{"formula": "amorphous HfO2 with a surface OH density of 6.7 nm⁻²", "case": "surface Hf atom (bonded to 6 O, and to O of the adsorbate; 3.0 Å below the adsorbate-free surface's top heavy atom) beside intact adsorbed SO2, adsorbate coverage of 0.84 per nm²", "xc": "HSE06 ΔSCF on r2SCAN+rVV10 geometries", "remark": "its lab check passed, but had no case like this; one small patch, and a learned potential made the glass; less sure for a transition metal in a compound", "core-level Hf 4f7/2 binding-energy shift (relative to the substrate's own line) [eV]": 0.43}
{"formula": "the reaction SiBr(CH3)3* → SiBr(CH3)2* + CH3* on W(110)", "xc": "r2SCAN+rVV10//rev-vdW-DF2", "remark": "not checked against measurements", "reaction energy (each species adsorbed separately) [eV]": 0.87}